Calculated properties

1. SiCl4* on Si-terminated CoSi2(111) at a preadsorbed Cp coverage of 3.4 nm⁻², 1.49 nm² of surface per periodic cell: optB88-vdW//rev-vdW-DF2 (remark: the same calculation in rev-vdW-DF2 missed its lab check on clean surfaces; the search may have missed a lower arrangement of the layer; the clean surface's cell may differ in width) change in adsorption energy from the clean surface (positive if weaker) -0.07 eV
2. Mo(CO)6* on O-precovered Mo(321), 10.8 O nm⁻², 1.67 nm² of surface per periodic cell: optB88-vdW//rev-vdW-DF2 (remark: the same calculation in rev-vdW-DF2 missed its lab check on clean surfaces; an adsorbed state may be short-lived; it binds differently on the clean surface) change in adsorption energy from the clean surface (positive if weaker) 4.27 eV
3. N2H4 adsorbed on Ru(10-15) precovered with 2.4 Me-amd per nm², 1.69 nm² cell, Me-amd: N,N'-dimethylacetamidinate: RPBE//rev-vdW-DF2 (remark: the same calculation in rev-vdW-DF2 missed its lab check on clean surfaces; the clean surface's cell may differ in width) change in adsorption energy from the clean surface (positive if weaker) 0.91 eV
4. H2 adsorbed on Rh(111) with a precoverage of 7.9 NH nm⁻², 1.01 nm² of surface per periodic cell: RPBE//rev-vdW-DF2 (remark: the same calculation in rev-vdW-DF2 missed its lab check on clean surfaces; it may split as it lands; it binds differently on the clean surface) change in adsorption energy from the clean surface (positive if weaker) 0.24 eV
5. SiH3Cl adsorbed on Si-terminated NbSi2(10-12) precovered with 6.5 Br per nm², 1.53 nm² cell: RPBE//rev-vdW-DF2 (remark: the same calculation in rev-vdW-DF2 missed its lab check on clean surfaces; the surface itself rearranges; an adsorbed state may be short-lived; it binds differently on the clean surface) change in adsorption energy from the clean surface (positive if weaker) 0.43 eV
6. atomic Cl adsorbed on Si-terminated C54-TiSi2(111) precovered with 1.7 C6H6 per nm², 1.82 nm² of surface per periodic cell: RPBE//rev-vdW-DF2 (remark: the same calculation in rev-vdW-DF2 missed its lab check on clean surfaces; the clean surface's cell may differ in width) change in adsorption energy from the clean surface (positive if weaker) -0.06 eV
7. MoO2Cl2 adsorbed on a silicon-terminated Mo3Si(110) slab precovered with 14.8 hydrogen atoms per nm², 1.35 nm² of surface per periodic cell: r²SCAN+rVV10//rev-vdW-DF2 (remark: the same calculation in rev-vdW-DF2 missed its lab check on clean surfaces; the layer rearranges into a higher form than its reference, and a lower one may exist; an adsorbed state may be short-lived; it may split as it lands) change in adsorption energy from the clean surface (positive if weaker) 0.24 eV
8. H* on Ir(111) with 6.2 pre-adsorbed CN* per nm², 1.61 nm² of surface per periodic cell: rev-vdW-DF2 (remark: this method missed its lab check on clean surfaces; the search may have missed a lower arrangement of the layer; the clean surface's cell may differ in width) change in adsorption energy from the clean surface (positive if weaker) 0.26 eV
9. AlH(CH3)2 on Al/Sc-terminated Al3Sc(111) with 8.6 preadsorbed Br atoms/nm², 1.16 nm² of surface per periodic cell: rev-vdW-DF2 (remark: this method missed its lab check on clean surfaces; an adsorbed state may be short-lived; it binds differently on the clean surface) change in adsorption energy from the clean surface (positive if weaker) 0.82 eV
10. Si2Cl6 adsorbed on the mixed cobalt/silicon-terminated (100) face of CoSi already covered with 2.6 CH2CHCH2 species per square nanometer, 1.17 nm² of surface per periodic cell: r²SCAN+rVV10//rev-vdW-DF2 (remark: the same calculation in rev-vdW-DF2 missed its lab check on clean surfaces; it may split as it lands; an adsorbed state may be short-lived; the slab's lower magnetic state isn't used) change in adsorption energy from the clean surface (positive if weaker) 0.25 eV
11. Cu(dmap)2 adsorbed on Al-terminated θ-CuAl2(001) precovered with 2.7 CH3CH(CH2)CH3 per nm², 1.83 nm² cell, dmap: 1-dimethylamino-2-propoxide: rev-vdW-DF2 (remark: this method missed its lab check on clean surfaces; the surface itself rearranges; the layer rearranges into a higher form than its reference, and a lower one may exist; a bond is so stretched that an adsorbate may be little more than its pieces; the search may have missed a lower arrangement of the layer; the clean surface was searched harder than the layer; it binds differently on the clean surface) change in adsorption energy from the clean surface (positive if weaker) 0.77 eV
12. AlH(CH3)2 adsorbed on the mixed aluminum/cobalt-terminated (110) face of CoAl already covered with 3.3 CH2CHCH2 species per square nanometer, 0.91 nm² of surface per periodic cell: r²SCAN+rVV10//rev-vdW-DF2 (remark: the same calculation in rev-vdW-DF2 missed its lab check on clean surfaces; an adsorbed state may be short-lived; it may split as it lands; the slab's lower magnetic state isn't used) change in adsorption energy from the clean surface (positive if weaker) 0.03 eV
13. AlH(CH3) adsorbed on Al/Ni-terminated NiAl(110) precovered with 3.0 (EtCp) per nm², 1.64 nm² of surface per periodic cell: rev-vdW-DF2 (remark: this method missed its lab check on clean surfaces; an adsorbed state may be short-lived; the clean surface's cell may differ in width) change in adsorption energy from the clean surface (positive if weaker) 0.43 eV